First-principles data

Mg3Sb2 (P-3m1) | PBEsol0 | computed smallest direct gap 2.357 eV
CdS (P63mc), at p = 3 GPa | DFT (PBE) | computed smallest direct gap 1.164 eV [lab value: CdS (sphalerite, F-43m) at ambient pressure: band gap 2.4 eV]
Ba2ZnBiSb (Ima2) | PBE0@PBE | computed smallest direct gap 1.494 eV
double perovskite Ba2ScNbO6 | HSE06 hybrid DFT | computed smallest direct gap 4.223 eV